formula & symmetry & theory & result \\
\hline
RbAg2As3Se6 & P21/c & r2SCAN+rVV10 & average Bader charge of Rb 0.83 e; average Bader charge of Ag 0.31 e; average Bader charge of As 0.49 e; average Bader charge of Se -0.49 e \\
LiTaTeO$_6$ & R3 & r²SCAN & average Bader charge of Li 0.91 e; average Bader charge of Ta 3.09 e; average Bader charge of Te 3.58 e; average Bader charge of O -1.26 e \\
ZrNb$_2$ & I4/mmm & r²SCAN & average Bader charge of Zr 0.82 e; average Bader charge of Nb -0.41 e \\
KCaAcBr$_6$ & P-31c & r2SCAN+rVV10 & average Bader charge of K 0.86 e; average Bader charge of Ca 1.56 e; average Bader charge of Ac 2.18 e; average Bader charge of Br -0.77 e \\
Sc$_{12}$Co$_5$Al & Immm & r²SCAN & average Bader charge of Sc 1.19 e; average Bader charge of Co -2.36 e; average Bader charge of Al -2.54 e \\
AgTe & C2/m & r2SCAN+rVV10 & average Bader charge of Ag 0.13 e; average Bader charge of Te -0.13 e \\
K$_3$Bi$_2$(AsO$_4$)$_3$ & C2/c & r²SCAN & average Bader charge of K 0.87 e; average Bader charge of Bi 2.08 e; average Bader charge of As 2.80 e; average Bader charge of O -1.26 e \\
InSn3Te4 & P4/mmm & r2SCAN+rVV10 & average Bader charge of In 0.66 e; average Bader charge of Sn 0.69 e; average Bader charge of Te -0.68 e \\
BaScB12 & Fm-3m & r²SCAN & average Bader charge of Ba 1.38 e; average Bader charge of Sc 1.79 e; average Bader charge of B -0.26 e \\
Ti3Co2Zn & P4/mmm & r²SCAN & average Bader charge of Ti 1.24 e; average Bader charge of Co -1.35 e; average Bader charge of Zn -1.03 e \\
Ti$_3$NbMo & C2/m & r²SCAN & average Bader charge of Ti 0.62 e; average Bader charge of Nb -0.38 e; average Bader charge of Mo -1.47 e \\
Ba$_4$GeI$_3$ & P2/c & r2SCAN+rVV10 & average Bader charge of Ba 1.24 e; average Bader charge of Ge -2.18 e; average Bader charge of I -0.92 e \\